| crystal | symmetry | theory | result |
|---|---|---|---|
| GaPtSe | P2_1/c | r2SCAN | mean atomic volume 18.8 A^3/atom |
| Ga2MgTe4 | P-42m | HSE06 | calculated lowest direct bandgap 1.48 eV |
| Be2CuRh | P4/mmm | r2SCAN | mean atomic volume 10.1 A^3/atom |
| Au3InK2 | Pmma | r2SCAN | E_form -0.40 eV atom⁻¹ |